the Bethe-Salpeter equation (on r²SCAN's bands, from G0W0's gap) predicts that CaV$_2$O$_6$ in C2/m (gap: G0W0) has a calculated optical gap (first bright exciton, based on the G₀W₀ band gap) of 3.27 eV.

PBE0 gives TlVO$_2$F$_2$ in P2$_1$ a net magnetic moment μ of 0.00 μ_B/atom.

DFT-r2SCAN predicts that LiScZrAl$_3$ in R-3m has a volume per atom of 17.9 Å³/atom.

r²SCAN+rVV10 gives LiBF$_4$ in I-4 a largest squared coupling factor of the longitudinal thickness mode of 10.8 %, a largest e$_{33}$ over all crystal orientations of 0.18 C/m², a maximum e$_{31}$,f of 0.25 C/m², a maximum piezoelectric energy-harvesting FOM (e$_{31}$,f)²/(ε_0ε_r) of 2.5 GPa, a d$_h$ of 0.0 pC/N and a max. thickness-shear k² of 26.0 %.

DFT-HSE06 predicts that ZnGaPS in Pmn2$_1$ has a net magnetic moment μ of 0.00 μ_B/atom.

DFT-r2SCAN predicts that Li$_6$HfTi$_2$N$_6$ in P-3 has a calculated density of 4.78 g/cm³, an energy relative to the most stable decomposition products of 23 meV/atom and a cohesive energy of the solid of 4.86 eV atom⁻¹.

r²SCAN+rVV10 predicts that R-Nb$_2$O$_5$ has a calculated density of 4.53 g/cm³, an energy relative to the most stable decomposition products of 29 meV/atom and a cohesive energy of the solid of 6.87 eV atom⁻¹. Measurements on Nb2O5 (phase not stated) find a density of 4.5 g/cm³ and a cohesive energy of 6.85 eV per atom (atomization enthalpy at 298 K, from measured heats, thermochemical cycle).

DFT-r2SCAN predicts that CsBrF in I4/mmm has a calculated direct gap E$_g$^dir of 2.95 eV.